Calculated properties

| Formula | Case | Method | Remark | Stretched Mo-O bond length in the TS geometry (bond breaking) [Å] | Transition-state net Bader charge of the adsorbate [e] | ZPVE correction to the forward barrier height [eV] |
|---|---|---|---|---|---|---|
| surface reaction MoOBr_ads → MoBr_ads + O_ads on tetragonal MoSi<sub>2</sub>(110) terminated by both Mo and Si atoms | - | rev-vdW-DF2 | the saddle has no imaginary mode on a rigid slab | 2.68 | -1.69 | -0.03 |
| reaction MoO* → Mo* + O* on Si-terminated Mo<sub>3</sub>Si(110) precovered with 14.8 Si per nm² | simulation cell of 1.35 nm² in the surface plane | rev-vdW-DF2 | the layer has a lower arrangement that the search missed; the barrier may be too high, as the path starts above the reactants' lowest state; the saddle has no imaginary mode on a rigid slab; a lower path, on which other bonds change too, may exist | 2.63 | -1.40 | -0.02 |